Simulation summary

When monoclinic Ga2AlN3 in Cm (+3% uniaxial strain along [100]) is calculated with PET-MAD-S 1.6 (machine-learned potential), the mean atomic volume is 11.2 Å3/atom.